[r2SCAN] monoclinic intermetallic MoAl4 (No. 8), bismuth replacing aluminum (site 4 of 7), 1 out of 24: energy of substitution = 1.4 eV
[HSE06] Ba4PtAg2 (C2/m), (110) surface, 4.5 Å film (remark: doubtful: it includes the strain energy of another functional's geometry): surface formation energy = 0.5 J/m^2
[HSE06] scheelite-type LiBiF4, (101)-oriented surface, 14.3 Å thick film: CBM depth below vacuum = 1.4 eV
[r2SCAN] rhombohedral CsAcS2 (cesium actinium sulfide) (No. 160), (11-20)-oriented surface, 4.4 Å thick film: surface formation energy = 0.5 J/m^2
[r2SCAN] SrAgTeF (P4/nmm), (100) surface, 4.3 Å film: surface formation energy = 0.5 J/m^2
[r2SCAN] tetragonal TiMoC (titanium molybdenum carbide) (No. 109), vanadium replacing molybdenum, 1 out of 10: unit-cell edge length a = 4.236 Å, length of lattice vector c = 8.579 Å, avg. dopant–NN distance (3 neighbors) = 2.023 Å, relative change in mean atomic volume = -0.528 %
[MS-B86bl] cinnabar-type cadmium(II) telluride, bismuth replacing cadmium, 1 out of 12: theoretical E_gap (HOMO-LUMO) = 0.000 eV
[r2SCAN+SOC] tetragonal intermetallic Ti2Ga (No. 139), neutral gallium vacancy, simulation box of 27 atoms: near-Fermi-level density of states (DOS, window half-width ≈ 0.4 eV) = 0.642 states/eV per atom